DFT results

Formula & Case & Method & Remark & Bader charge of C (with the core hole, counting its charge) [e] & Adsorbate's gain of Bader electrons with the core hole (which overstates the charge transfer) \\
\hline
α-cristobalite SiO2(101) with 4.9 single silanols per nm² & C atom (in a molecule with no bond to the surface; bonded to O and 2 C) of intact adsorbed acetone, coverage 0.61 per nm² & r2SCAN on r2SCAN+rVV10 geometries & less sure, as electrons probably drifted into a level that the hole pulls down & -0.08 & 0.15 \\